Computed values

[PBEsol] Br3CsTl (space group Fm-3m) (remark: doubtful: the gap is so narrow that the bands may be crossed or inverted): theoretical minimum direct band gap = 0.800 eV